We ran PBEsol on a film with its surfaces parallel to the (11-20) planes of copper iridium sulfide (CuIrS2) (about 14 Å thick (on the ordered crystal's own axes), with Ti for the outermost Ir) and found that its density of states within about 0.2 eV of the Fermi level is 0.380 states/eV per atom.
When the neutral point defect V_{Sn} (site 2 of 2) in ordered Mg0.5Hg0.5SnTe2 in P2/m, no. 10 (32-atom cell, from the pure elements) is calculated with PET-OMat-S (machine-learned potential), the formation energy is 0.66 eV.
When undoped GeSe2 (amorphous) is measured, the optical gap is 2.24 eV (298 K, approximate). We ran r2SCAN on Ta substituting for Ge in cristobalite-like GeSe2 in I-42d (1 in 10) and found that its calculated widest gap near the Fermi level is 0.944 eV and its calculated gap between filled and empty levels is 0.440 eV.
We ran PBEsol+SOC on CsCrTe2 in C2/m and found that its net magnetic moment is 0.75 μB/atom.
We ran r2SCAN on a freestanding sheet of VPt4S3Se7 in Cm, no. 8 (1 layer) (remark: doubtful: it includes the strain energy of another functional's geometry) and found that its formation energy is -0.48 eV/atom.
We ran r2SCAN on the (110) surface of Fr2TlRhF6 in Fm-3m (13.1 Å film) and found that its ionization energy is 5.03 eV.
We ran LDA on Zn2AgF5 in Cmcm and found that its mean electron effective mass is 0.43 m_e.
When the (10-10) surface plane of intermetallic Sc3Pd2Zn3 in P-62m, no. 189 (11.9 Å film) is calculated with HSE06, the work function is 3.41 eV.
When Si substituting for W in 2H-WSe2 in P63/mmc (1 in 8) is calculated with rVV10, the substitution energy is 3.49 eV.
When the neutral point defect Y_{Pd} (next to 8 Pd and 4 Y) in intermetallic YPd6Al in P4/mmm, no. 123 (32-atom cell, from the pure elements) is calculated with r2SCAN, the formation energy is 0.73 eV.
We ran SevenNet-l3i5 (machine-learned potential) on intermetallic CaNi2In2 in I4/mmm, no. 139 and found that its formation energy is -0.20 eV/atom.
We ran r2SCAN on the (110) surface plane of zinc cyanamide in I-42d, no. 122 (9.3 Å film) and found that its electron affinity is 2.74 eV.